Computed values

Q: What does r2SCAN give for the ZrTi3Mn6Si2 (01-12) surface (P3m1, trigonal)?
A: The surface energy is 2.13 J/m^2.

Q: What does PBEsol give for Ta38Os14C33 (P-3)?
A: The ΔHf is -0.54 eV per atom.

Q: What does r²SCAN+DMFT at 600 K with a fixed double counting, paramagnetic give for V3Mn3Ga2 (Pn-3m) (double counting: fixed, bands: r2scan, kelvin: 600)?
A: The charge gap of the paramagnetic DMFT solution is 0.0 eV, the largest persistent on-site moment along one axis in the paramagnetic DMFT solution is 1.20 Bohr magnetons and the largest DMFT instantaneous local moment m_inst along the spin quantisation axis is 2.35 Bohr magnetons.

Q: What does r2SCAN give for MgHf3Mo (P4/nmm)?
A: The D_calc is 10.43 g/cm^3, the decomposition energy (negative if stable) is 66 meV per atom, the atomisation energy per atom is 5.27 eV per atom and the D(EF) is 0.79 per eV per atom.

Task: estimate the HSE06, on r²SCAN+rVV10's cells result for Zn2BeSe3 (P31, trigonal).
Answer: HSE06 energy gap variation ΔEg upon 1% in-plane stretching -144 meV

Task: estimate the r2SCAN result for Na2Ca2Nb6W3Te3O36 (P-3m1).
Answer: ΔHf -2.28 eV per atom

Q: What does r²SCAN+rVV10 give for MgNi5As4 (Cmc21, orthorhombic)?
A: The ΔHf is -0.36 eV per atom.

Q: What does r2SCAN give for the TlCoO2 (1 0 0) surface (Cmc21, orthorhombic)?
A: The surface energy is 0.41 J/m^2.